First-principles data

Q: What does SevenNet-0 (machine-learned potential) give for GaSc₃Y₄C₄O₄ (Pm)?
A: The volume is 15 Å³ per atom.

Task: estimate the LDA result for SrZn2F6 (C2/m).
Answer: shear modulus (Hill average) 14.40 GPa, Young's modulus (Hill average) 40.31 GPa, Poisson's ratio (Hill average) 0.400, longitudinal speed of sound in a polycrystal 4.415 km/s and transverse speed of sound in a polycrystal 1.801 km/s

Q: What does r²SCAN give for SnPb₃SSe₃ (Pmm2)?
A: The lattice constant a is 4.296 Å, the lattice constant b is 6.097 Å and the lattice constant c is 8.762 Å.

Q: What does GGA-PBEsol give for Ga incorporated on the Sn sublattice in Bi₂SnHg (Fm3̄m) (1 in 8) (remark: doubtful)?
A: The substitution energy is 0.1 eV.

Q: What does GGA-PBEsol give for In₂Al₂BN₂As₃ (Pm)?
A: The mean distance from In to its nearest neighbour is 2.302 Å and the mean distance from Al to its nearest neighbour is 2.046 Å.

Q: What does MS-B86bl give for a neutral missing Sr atom in NbSrO₃ (R3̄c) (40-atom cell, from the pure elements) (remark: doubtful: it includes the strain energy of another functional's geometry)?
A: The formation energy is 1.3 eV.

Q: What does optB88-vdW give for a free-standing 2D crystal of AlCl₃ (R3̄) (3 layers)?
A: The electron affinity is 2.6 eV.

Q: What does GGA-PBEsol give for CsCl-type CaPd (Pm-3m) (remark: doubtful)?
A: The mean Fermi velocity is 6.334 10⁵ m/s.